Calculated properties

Task: estimate the DD-r²SCAN result for Cr substituting for Ga in InGaZnO4 (P2/m, no. 10) (ordered cation arrangement, most stable geometry at each charge q) (remark: the supercell may bias an open shell's anisotropy; not checked against measurements).
Answer: biaxial strain coefficient of the formation energy, (001) plane, tensile strain positive, charge state q = 0 -43 meV/% and strain coefficient of the formation energy for uniaxial stress along [100], tension positive, charge state q = 0 19 meV/%